According to hybrid DFT (HSE06), neutral V_Fe (13-fold site) in Fe6Al2B [P-62m] (27-atom supercell, referenced to the pure elements) (remark: doubtful: it includes the strain energy of another functional's geometry) has a formation enthalpy of 1.56 eV. According to DFT (LDA), neutral C_i in Y5CS5 [P-1] (33-atom supercell, referenced to the pure elements) (remark: doubtful: it includes the strain energy of another functional's geometry) has a formation enthalpy of -0.40 eV. At the DFT-PBEsol level, neutral V_Yb in YbCd2Sb2 [P-3m1] (30-atom supercell, referenced to the pure elements) shows a formation enthalpy of 3.06 eV. At the rSCAN level, neutral V_Sc (site 3 of 4) in ordered Sc0.625Al0.375N [P4mm] (32-atom supercell, referenced to the pure elements) (remark: doubtful: it includes the strain energy of another functional's geometry) shows a formation enthalpy of 9.74 eV. According to DFT-PBEsol, neutral N_i in CaNiCuSi2 [I-4m2] (25-atom supercell, referenced to the pure elements) has a formation enthalpy of -0.78 eV. According to DFT (r2SCAN), neutral V_In in In6GaN7 [R-3] (28-atom supercell, referenced to the pure elements) has a formation enthalpy of 4.20 eV. According to r2SCAN+rVV10, a neutral Al vacancy in LiAlSi [F-43m] (48-atom cell, from the pure elements) has a formation enthalpy of 3.01 eV. According to DFT-PBEsol, neutral V_Si (site 2 of 3) in Ca2Rh3AlSi4 [P-4m2] (30-atom supercell, referenced to the pure elements) has a formation enthalpy of 1.88 eV. According to DFT-PBEsol, neutral Zn_Mg in MgZn2Te3 [Cmc21] (24-atom supercell, referenced to the pure elements) has a formation enthalpy of 0.86 eV. At the DFT-PBEsol level, neutral Cr_Nb (site 3 of 3) in Nb5Cr [Cmmm] (in the chromium-rich limit, using a cell of 24 atoms) shows a formation enthalpy of 0.40 eV. At the DFT (LDA) level, a neutral C vacancy (next to 4 Nb and 2 Ta) in TaNb3C2 [Pmn21] (24-atom cell, from the pure elements) (remark: doubtful: it includes the strain energy of another functional's geometry) shows a formation enthalpy of 3.46 eV. At the vdW-DF2 level, a neutral Pt vacancy in Pt6ZnSb [Fm-3m] (32-atom cell, from the pure elements) (remark: doubtful: it includes the strain energy of another functional's geometry) shows a formation enthalpy of -1.15 eV. According to DFT (LDA), neutral V_In (site 4 of 5) in In5PAsSb3 [Imm2] (30-atom supercell, referenced to the pure elements) (remark: doubtful: it includes the strain energy of another functional's geometry) has a formation enthalpy of 3.10 eV. According to hybrid DFT (HSE06), neutral V_Nb (site 3 of 3) in TiNb5Mo6 [Immm] (24-atom supercell, referenced to the pure elements) (remark: doubtful: it includes the strain energy of another functional's geometry) has a formation enthalpy of 5.00 eV. At the r2SCAN+SOC level, neutral Sb_Cu in PdCu4Sb [F-43m] (24-atom supercell, referenced to the pure elements) shows a formation enthalpy of 0.55 eV. According to PET-OMat-S (machine-learned potential), neutral Mg_Sn in Mg2Rh4SnGe [P4/mmm] (32-atom supercell, referenced to the pure elements) has a formation enthalpy of -0.32 eV. According to hybrid DFT (HSE06), neutral V_O (6-fold site) in Ca6InO8 [Fm-3m] (30-atom supercell, referenced to the pure elements) (remark: doubtful: it includes the strain energy of another functional's geometry) has a formation enthalpy of 1.53 eV. According to r2SCAN+SOC, neutral V_Ge (site 2 of 4) in Ge4Si11C [Cm] (32-atom supercell, referenced to the pure elements) (remark: doubtful: it includes the strain energy of another functional's geometry) has a formation enthalpy of 2.98 eV. At the MACE-MPA-0 (machine-learned potential) level, neutral V_Ni (11-fold site) in FeNi5P [P4/mmm] (28-atom supercell, referenced to the pure elements) shows a formation enthalpy of 1.36 eV. According to rVV10, neutral Si_i in ordered Sn0.5Ge0.0625Si0.4375 [P-4] (32-atom supercell, referenced to the pure elements) (remark: doubtful: it includes the strain energy of another functional's geometry) has a formation enthalpy of 2.82 eV. At the DFT (LDA) level, neutral V_Y in YScInN3 [P2/m] (24-atom supercell, referenced to the pure elements) (remark: doubtful: it includes the strain energy of another functional's geometry) shows a formation enthalpy of 9.85 eV. According to TM, a neutral Zn vacancy (site 2 of 5) in MgZn5Se2Te4 [P3m1] (36-atom cell, from the pure elements) (remark: doubtful: it includes the strain energy of another functional's geometry) has a formation enthalpy of 2.06 eV. At the DFT (r2SCAN) level, neutral N_i in In3N2P [P1] (24-atom supercell, referenced to the pure elements) shows a formation enthalpy of 2.29 eV. According to vdW-DF-cx, neutral V_Pb (site 6 of 7) in Pb7SnSe3Te5 [P1] (32-atom supercell, referenced to the pure elements) (remark: doubtful: it includes the strain energy of another functional's geometry) has a formation enthalpy of 1.72 eV. At the r2SCAN+SOC level, neutral V_Pt (site 1 of 3) in Mg4YPt5 [P4/mmm] (40-atom supercell, referenced to the pure elements) (remark: doubtful: it includes the strain energy of another functional's geometry) shows a formation enthalpy of 1.90 eV. According to hybrid DFT (HSE06), a neutral P vacancy in LiCdPSe4 [I-4] (35-atom cell, from the pure elements) (remark: doubtful: it includes the strain energy of another functional's geometry) has a formation enthalpy of 2.82 eV. According to DFT (r2SCAN), neutral V_Zn (site 3 of 4) in Mg3Zn8Sn [P3m1] (36-atom supercell, referenced to the pure elements) (remark: doubtful) has a formation enthalpy of 0.61 eV. According to hybrid DFT (HSE06), neutral V_S (4-fold site) in Bi2S3 [P-1] (in the sulfur-rich limit, using a cell of 30 atoms) (remark: doubtful: it includes the strain energy of another functional's geometry) has a formation enthalpy of 1.36 eV. At the hybrid DFT (HSE06) level, a neutral Sc vacancy (site 3 of 3) in Sc6AlN7 [C2/m] (42-atom cell, from the pure elements) (remark: doubtful: it includes the strain energy of another functional's geometry) shows a formation enthalpy of 11.39 eV. At the hybrid DFT (HSE06) level, neutral V_S in a sheet of ordered NiSe0.5S1.5 (36-atom supercell, referenced to the pure elements) shows a formation enthalpy of 0.80 eV. At the DFT (r2SCAN) level, neutral V_Si (site 1 of 3) in Ca2Ni3ZnSi4 [P-4m2] (30-atom supercell, referenced to the pure elements) shows a formation enthalpy of 2.06 eV. At the DFT-PBEsol level, neutral V_Ir (site 2 of 2) in Nb5Ir4Zn [P4/mmm] (40-atom supercell, referenced to the pure elements) shows a formation enthalpy of 3.17 eV.